Calculated properties

Task: estimate the PBEsol result for a Pt substitutional on Pd in cesium palladium antimonide Cs2PdSb2 (C2/c) (1 in 6).
Answer: calculated widest gap near the Fermi level 0.755 eV and calculated gap between filled and empty levels 0.755 eV